Calculated properties

With r2SCAN, we obtain for lutetium yttrium copper oxide (LuYCu2O4) [P-3m1] a magnetic moment of 0.0 Bohr magnetons per atom.
Calculations on Pb2TiGeO6 [P4mm] with HSE06 yield a magnetic moment of 0.0 Bohr magnetons per atom.
With r2SCAN, we obtain for Mg2Ni9Ga6Al2 intermetallic [R-3m] a magnetic moment of 0.0 Bohr magnetons per atom.
Calculations on thallium calcium oxide (Tl4CaO3) [R-3m] with r2SCAN yield a magnetic moment of 0.0 Bohr magnetons per atom.